DFT results

Within ωB97M-V//ωB97X-D3(BJ), the gas-phase dissociation BH2Ph⁻ → BH2⁻ + Ph (remark: not checked against measurements; a ground state's spin is unsure) is found to have a 0 K dissociation energy of 5.38 eV.
Within DFT-LDA, 12.5 cat.% Gd + 6.25 cat.% Ge co-doped tetragonal Hf₀.₅Zr₀.₅O₂ (P42/nmc) with compensating O vacancies on 3.12% of O sites (stress-free, one quasi-random Hf13Zr13Gd4Ge2O62 cell) (remark: not checked against measurements) is found to have an average high-frequency dielectric constant ε∞ of 5.20.
The reaction Hf(NMe2)4 → C8H23HfN4* + H* (by C-H scission; Hf(NMe2)4 = tetrakis(dimethylamido)hafnium) at a full inhibitor layer of ethanol (bound by EtOH → C2H5O* + ½ H2; 6.7 per nm²), less one molecule per cell, on clean (110) surface of tungsten (1.48 nm² cell) was studied in r2SCAN+rVV10 (remark: the reference layer relaxed to a lower form), where its Bader charge on the reacting W atom in the transition state equals 0.17 e, its Bader charge on the reacting C atom in the transition state equals 0.48 e and its Bader charge on the reacting H atom in the transition state equals -0.35 e.
SiHOC(CH₃)(CHC(CH₃)(O))* → SiOC(CH₃)(CHC(CH₃)(O))* + H* on the Si-terminated (011) surface of MnP-type RhSi (b < a < c) was studied in optB88-vdW//rev-vdW-DF2 (remark: not checked against measurements), where its reaction energy relative to isolated adsorbed species, without coadsorbate interactions equals 0.55 eV.
Within ωB97M-V/SMD//B3LYP-D4, the aqueous cleavage of the Si-O bond of Si(CH3)3-OSi(OH)3 (a cluster model of a silylated oxide or low-k film) by water (helped by NH4⁺) (3 further explicit waters, etchant at 1 mol/L, direct path with no adduct) (remark: this method missed its lab check; the change with temperature is unreliable) is found to have a Gibbs energy of activation at 80 °C taken as the largest increase from the reactants or any preceding minimum of 138.8 kJ mol⁻¹ and a decadic logarithm of the Eyring–Polanyi rate per bond in s⁻¹ at 80 °C with etchant at 1 mol dm⁻³ of -7.7.
Within r2SCAN meta-GGA, a Ga atom (bonded to 4 O; 2.78 Å from the defect) at an O vacancy (charge 0; the missing O was bonded to 1 In and 1 Ga; nearest metals Ga at 1.6 Å, In at 1.7 Å, Ga at 2.8 Å, Zn at 3.0 Å and Ga at 3.7 Å) in a-InGaZnO (In:Ga:Zn = 1:4:1) (remark: not checked against measurements; a learned potential made the glass; with the core hole its sign may differ) is found to have an initial-state gallium 1s core-electron binding energy minus its mean value in the film without defects of -0.39 eV and an initial-state Ga 1s core-level binding energy shift relative to the same atom in the defect-free structure of 0.00 eV.
Within r2SCAN-D4//ωB97X-D3(BJ), the gas-phase DI channel e⁻ + SnH₃Cl → 2e⁻ + SnH₃⁺ + Cl (remark: not checked against measurements) is found to have a thermochemical threshold Eth(0 K) of 11.65 eV.
Within HSE06 hybrid DFT, a Pt interstitial in alpha-quartz SiO₂ (in its lowest form at each charge) (remark: not checked against measurements) is found to have a defect relaxation volume in charge state +1 at EF = E_VBM of 17.7 Å^3 and a relaxation volume for q = +1, EF at the CBM of 34.6 Å^3.
the reaction C₂H₅* → CH₃* + CH₂* on Si-terminated IrSi(011) (axes b < a < c) was studied in optB88-vdW//rev-vdW-DF2 (remark: not checked against measurements), where its reaction energy relative to isolated adsorbed species, without coadsorbate interactions equals 0.22 eV.
Within harmonic transition-state theory on RPBE//rev-vdW-DF2, the step in which adsorbed CHC(O)O and adsorbed O react to give adsorbed CC(O)O and adsorbed OH on Mo(321) is found to have a log10(kf/s⁻¹) at 200 °C, per site at unit coverages of 1.6, a log10(kf/s⁻¹) at 300 °C, per site at unit coverages of 3.6, a log10(kf/s⁻¹) at 400 °C, per site at unit coverages of 5.1 and a 300 °C reverse rate constant per site at unit coverages, log10(k/s⁻¹) of 4.7.
Within r2SCAN+rVV10, the reaction GeH2* → Ge* + H2(g) (elimination from an adsorbed fragment; the group's H leaves with one of its own H atoms) bridging neighbouring atoms of two dimers in one row (Ge and Ge) on Si(001)-(2×1) with its surface layer replaced by Ge, otherwise H-covered (2.36 nm² cell) (remark: not checked against measurements) is found to have a reaction energy with products at infinite separation of 0.56 eV, a reaction energy to the adsorbed products, before desorption of 0.54 eV and a desorption energy E_des (gaseous product) of 0.02 eV.
Within LAK on r2SCAN geometries, an O atom (bonded to 3 Ga at 1.81 to 2.08 Å) in Ga₂O₃ with an amorphous structure (defect-free, quenched sample 2) (remark: such values missed their lab check; a learned potential made the glass) is found to have a ¹⁷O QCC (C_Q) of 4.82 MHz.